Simulation summary

Calculations on Al on Hf's site next to interstitial H in monoclinic HfO2 (space group P21/c) (charge +1, spin 1/2, about C1 symmetry, nucleus: H with 1 O at 0.97 Å, part of the defect, 3.09 Å from the atom with the most spin) with DD-PBE0 on HSE06 geometries (remark: a lower, rearranged state exists) yield an A_iso(¹H) of -0.57 MHz, a ¹H anisotropic hyperfine constant b (A∥ = a + 2b) of 2.09 MHz and a net unpaired spin inside the atomic Voronoi polyhedron of 0.000 electrons.
Calculations on a vacancy of Ga next to interstitial H in wurtzite GaN (space group P63mc) (charge +1, spin 3/2, about Cs symmetry, nucleus: H with 1 N at 1.02 Å, part of the defect, 2.7 Å from the atom with the most spin) with HSE (remark: a state with opposed spins is lower; the ground state is unsure) yield an A_iso(¹H) of 0.08 MHz, a ¹H anisotropic hyperfine constant b (A∥ = a + 2b) of 1.64 MHz, a net unpaired spin inside the atomic Voronoi polyhedron of 0.040 electrons and a site-projected net spin of p character (PAW sphere) of 0.001 electrons.